When a neutral H interstitial in In13Bi3 (space group Amm2) (32-atom cell) is calculated with HISS, the density of states N(E) averaged over approximately EF ± 0.4 eV is 0.395 states/eV per atom.